First-principles data

* monoclinic hafnium dioxide, complex of a titanium atom occupying a hafnium lattice site and a nitrogen atom occupying an oxygen lattice site (TiHf–NO), charge +2, spin 1/2, on the O site with 3 Hf at a mean 2.08 Å, about C1 symmetry, nucleus: O with 3 Hf at 2.04 to 2.12 Å, 2.8 Å from the atom with the most spin: hybrid DFT (HSE06) isotropic ¹⁷O hyperfine coupling a -5.46 MHz, axial ¹⁷O hyperfine coupling b (A∥ = a + 2b) -3.00 MHz, quadrupole coupling eQVzz/h of ¹⁷O -0.90 MHz, field-gradient asymmetry η 0.48, net spin on the atom (in its Voronoi cell) 0.016 electrons, net s spin on the atom (in its PAW sphere) 0.001 electrons
* hafnon (hafnium orthosilicate), complex of silicon on the hafnium site and a phosphorus atom occupying a silicon lattice site (SiHf–PSi), charge 0, spin 1/2, about C1 symmetry, nucleus: O with 2 Si at 1.66 to 1.77 Å and 1 Hf at 2.29 Å, 1.77 Å from the atom with the most spin: r²SCAN on HSE06 geometries (remark: in a test radical the isotropic part was over 25% off the all-electron value) isotropic ¹⁷O hyperfine coupling a -83.3 MHz, axial ¹⁷O hyperfine coupling b (A∥ = a + 2b) -8.11 MHz
* alpha-Al2O3 (R-3c), interstitial Rh, charge +2, spin 1/2, about Ci symmetry, nucleus: O with 4 Al at 1.85 to 1.98 Å, 4.67 Å from the atom with the most spin, mean of 2 alike: DD-PBE0 on HSE06 geometries isotropic ¹⁷O hyperfine coupling a -3.33 MHz, axial ¹⁷O hyperfine coupling b (A∥ = a + 2b) -0.69 MHz, quadrupole coupling eQVzz/h of ¹⁷O 2.29 MHz, net spin on the atom (in its Voronoi cell) 0.004 electrons
* C-type yttrium(III) oxide, complex of a hafnium atom occupying an yttrium lattice site and a calcium atom occupying an yttrium lattice site (HfY–CaY), charge -1, spin 1/2, on the Y site with 6 O at a mean 2.28 Å and the Y site with 6 O at a mean 2.28 Å, about C1 symmetry, nucleus: O with 4 Y at 2.21 to 2.28 Å, 4.16 Å from the atom with the most spin: r²SCAN on HSE06 geometries (remark: in a test radical the isotropic part was over 25% off the all-electron value) isotropic ¹⁷O hyperfine coupling a -16.2 MHz, axial ¹⁷O hyperfine coupling b (A∥ = a + 2b) -3.60 MHz
* rutile (titania), technetium atom occupying a titanium lattice site (TcTi), charge +1, spin 1, about C2 symmetry, nucleus: O with 1 Tc at 1.85 Å and 2 Ti at 2.08 Å, 1.85 Å from the atom with the most spin: PBEsol on HSE06 geometries isotropic ¹⁷O hyperfine coupling a 1.25 MHz, axial ¹⁷O hyperfine coupling b (A∥ = a + 2b) -6.37 MHz, quadrupole coupling eQVzz/h of ¹⁷O 1.92 MHz, net spin on the atom (in its Voronoi cell) 0.070 electrons
* periclase (magnesia), niobium atom occupying a magnesium lattice site (NbMg), charge +1, spin 1, about D4h symmetry, nucleus: O with 5 Mg at 2.06 to 2.13 Å and 1 Nb at 2.18 Å, 2.18 Å from the atom with the most spin, mean of 2 alike: PBEsol on HSE06 geometries isotropic ¹⁷O hyperfine coupling a 0.98 MHz, axial ¹⁷O hyperfine coupling b (A∥ = a + 2b) 3.31 MHz, quadrupole coupling eQVzz/h of ¹⁷O -1.05 MHz, net spin on the atom (in its Voronoi cell) 0.106 electrons
* low quartz (silicon dioxide), complex of a tin atom occupying a silicon lattice site and a sulfur atom occupying an oxygen lattice site (SnSi–SO), charge +1, spin 1/2, about C1 symmetry, nucleus: O with 2 Si at 1.62 to 1.63 Å, 3.02 Å from the atom with the most spin: DD-PBE0 on HSE06 geometries isotropic ¹⁷O hyperfine coupling a -15.4 MHz, axial ¹⁷O hyperfine coupling b (A∥ = a + 2b) -4.23 MHz, quadrupole coupling eQVzz/h of ¹⁷O -5.42 MHz, net spin on the atom (in its Voronoi cell) 0.028 electrons
* hafnium zirconate (Pc, No. 7), complex of a lanthanum atom occupying a hafnium lattice site and an aluminum atom occupying a zirconium lattice site (LaHf–AlZr), polar orthorhombic phase, Hf and Zr in alternate (001) planes, charge -1, spin 1/2, about C1 symmetry, nucleus: O with 1 Al at 1.88 Å, 1 Hf at 2.11 Å, 1 O at 2.11 Å and 1 La at 2.49 Å, with the most spin: PBEsol on HSE06 geometries (remark: this charge is never the stable one) isotropic ¹⁷O hyperfine coupling a -38.0 MHz, axial ¹⁷O hyperfine coupling b (A∥ = a + 2b) -67.1 MHz, quadrupole coupling eQVzz/h of ¹⁷O -6.11 MHz, net spin on the atom (in its Voronoi cell) 0.431 electrons
* baddeleyite (zirconium oxide), cadmium atom occupying a zirconium lattice site (CdZr), charge -1, spin 1/2, about C1 symmetry, nucleus: O with 3 Zr at 2.14 to 2.24 Å and 1 Cd at 2.34 Å, 2.68 Å from the atom with the most spin: r²SCAN on HSE06 geometries (remark: this charge is never the stable one; in a test radical the isotropic part was over 25% off the all-electron value) isotropic ¹⁷O hyperfine coupling a -5.39 MHz, axial ¹⁷O hyperfine coupling b (A∥ = a + 2b) -6.07 MHz
* sinoite (disilicon dinitride oxide), complex of oxygen on the nitrogen site and nitrogen on the oxygen site (ON–NO), charge -1, spin 1/2, about C1 symmetry, nucleus: O with 2 Si at 1.62 Å, 3.5 Å from the atom with the most spin: PBEsol on HSE06 geometries (remark: this charge is never the stable one) isotropic ¹⁷O hyperfine coupling a -7.70 MHz, axial ¹⁷O hyperfine coupling b (A∥ = a + 2b) -1.31 MHz, quadrupole coupling eQVzz/h of ¹⁷O -5.14 MHz, net spin on the atom (in its Voronoi cell) 0.038 electrons
* monoclinic gallia, complex of an oxygen monovacancy and a lithium atom occupying a gallium lattice site (VO–LiGa), charge -1, spin 1/2, on the O site with 3 Ga at a mean 1.91 Å and the Ga site with 6 O at a mean 2.00 Å, about C1 symmetry, nucleus: O with 3 Ga at 1.84 to 1.95 Å, 3.53 Å from the atom with the most spin: hybrid DFT (HSE06) (remark: this charge is never the stable one) isotropic ¹⁷O hyperfine coupling a -13.2 MHz, axial ¹⁷O hyperfine coupling b (A∥ = a + 2b) -2.33 MHz, quadrupole coupling eQVzz/h of ¹⁷O 5.82 MHz, field-gradient asymmetry η 0.34, net spin on the atom (in its Voronoi cell) 0.018 electrons, net s spin on the atom (in its PAW sphere) 0.002 electrons
* wurtzite ZnO (P63mc), Cu on Zn's site next to S on O's site, charge 0, spin 1/2, about Cs symmetry, nucleus: O with 4 Zn at 1.97 to 1.98 Å, 5.4 Å from the atom with the most spin: PBEsol on HSE06 geometries isotropic ¹⁷O hyperfine coupling a -6.31 MHz, axial ¹⁷O hyperfine coupling b (A∥ = a + 2b) -2.59 MHz, net spin on the atom (in its Voronoi cell) 0.016 electrons